Simulation summary

Task: estimate the a learned potential (on structures that it relaxed and DFT didn't) result for boron oxide-II (ion: O, by: vacancy, directions: 1).
Answer: O vacancy migration barrier along the lowest-energy path (machine-learning potential) 2.55 eV